[ωB97M-V//ωB97X-D3(BJ)] gas-phase dissociation N2⁺ → N⁺ + N, parent molecule: nitrogen (remark: not checked against measurements; unsure, as CCSD(T) disagrees; may be wrong, to judge by measurements): reaction energy for dissociation at 0 K = 8.38 eV
[ωB97M-V//ωB97X-D3(BJ)] gas-phase fragmentation of the FeO2⁻ anion to FeO⁻ and atomic oxygen (remark: not checked against measurements; unsure, as CCSD(T) disagrees; may be wrong, to judge by measurements; a ground state's spin is unsure; spin-contaminated): reaction energy for dissociation at 0 K = 4.83 eV